{"formula": "Bi2Sn2Te5", "sg": "P-3m1", "xc": "DFT-r2SCAN", "average volume per atom [Å³ per atom]": 34.7}